Computed values

1. Sr2Pd4Zn3Ga (P-4m2): r2SCAN electrons per atom (filled shells, Pd 4d) 9.6, band centre from the Fermi level (filled shells, Pd 4d) -3.18 eV, electrons per atom (filled shells, Zn 3d) 10, band centre from the Fermi level (filled shells, Zn 3d) -7.34 eV, electrons per atom (filled shells, Ga 4s) 1.5, band centre from the Fermi level (filled shells, Ga 4s) -6.28 eV
2. Cs4Pa3USe12 (Im-3m, No. 229): r2SCAN+rVV10 electrons per atom (filled shells, U 5f) 2.9, band centre from the valence band top (filled shells, U 5f) -1.18 eV, electrons per atom (filled shells, Se 4p) 4.4, band centre from the valence band top (filled shells, Se 4p) -2.04 eV
3. ScAgGa6 (Cmmm, No. 65): r2SCAN electrons per atom (filled shells, Sc 3d) 2.0, band centre from the Fermi level (filled shells, Sc 3d) -2.17 eV, electrons per atom (filled shells, Ag 4d) 9.7, band centre from the Fermi level (filled shells, Ag 4d) -5.63 eV, electrons per atom (filled shells, Ga 4s) 1.2, band centre from the Fermi level (filled shells, Ga 4s) -5.95 eV
4. LaPd7 (Fm-3m): r2SCAN electrons per atom (filled shells, La 5d) 2.2, band centre from the Fermi level (filled shells, La 5d) -3.20 eV, electrons per atom (filled shells, La 4f) 0.3, band centre from the Fermi level (filled shells, La 4f) -2.26 eV, electrons per atom (filled shells, Pd 4d) 9.3, band centre from the Fermi level (filled shells, Pd 4d) -2.33 eV
5. TlBH4 (thallium borohydride) (F-43m, No. 216): r2SCAN electrons per atom (filled shells, H 1s) 1.0, band centre from the valence band top (filled shells, H 1s) -2.89 eV
6. ScZr3Ti2 (P-62m, No. 189): r2SCAN electrons per atom (filled shells, Sc 3d) 1.8, band centre from the Fermi level (filled shells, Sc 3d) -1.16 eV, electrons per atom (filled shells, Zr 4d) 3.2, band centre from the Fermi level (filled shells, Zr 4d) -1.38 eV, electrons per atom (filled shells, Ti 3d) 2.8, band centre from the Fermi level (filled shells, Ti 3d) -1.00 eV
7. W2Te3Se (P-6m2, No. 187): r2SCAN+rVV10 electrons per atom (filled shells, Se 4p) 4.3, band centre from the valence band top (filled shells, Se 4p) -4.06 eV
8. HgGa2Br6 (C2/c, No. 15): r2SCAN+rVV10 electrons per atom (filled shells, Hg 5d) 10, band centre from the valence band top (filled shells, Hg 5d) -5.58 eV, electrons per atom (filled shells, Ga 4s) 0.9, band centre from the valence band top (filled shells, Ga 4s) -8.30 eV, electrons per atom (filled shells, Ga 4p) 1.4, electrons per atom (filled shells, Br 4p) 5.3
9. Tb3AlC (Pm-3m, No. 221): r2SCAN electrons per atom (filled shells, Tb 5d) 1.9, band centre from the Fermi level (filled shells, Tb 5d) -1.65 eV, electrons per atom (filled shells, Al 3p) 2.6, band centre from the Fermi level (filled shells, Al 3p) -0.93 eV, electrons per atom (filled shells, C 2p) 3.3, band centre from the Fermi level (filled shells, C 2p) -1.77 eV
10. Hf2ZrRu5B2 (P4/mbm, No. 127): r2SCAN electrons per atom (filled shells, Hf 5d) 2.8, band centre from the Fermi level (filled shells, Hf 5d) -2.46 eV, electrons per atom (filled shells, Zr 4d) 3.0, band centre from the Fermi level (filled shells, Zr 4d) -2.43 eV, electrons per atom (filled shells, Ru 4d) 7.3, band centre from the Fermi level (filled shells, Ru 4d) -2.48 eV
11. La3CoBi (Cmmm, No. 65): r2SCAN+rVV10 electrons per atom (filled shells, La 5d) 2.3, band centre from the Fermi level (filled shells, La 5d) -1.88 eV, electrons per atom (filled shells, La 4f) 0.2, band centre from the Fermi level (filled shells, La 4f) -1.37 eV, electrons per atom (filled shells, Co 3d) 7.9, band centre from the Fermi level (filled shells, Co 3d) -1.88 eV
12. Rb3Ce3ZrSe8 (R-3m): r2SCAN+rVV10 electrons per atom (filled shells, Se 4p) 4.8, band centre from the valence band top (filled shells, Se 4p) -2.79 eV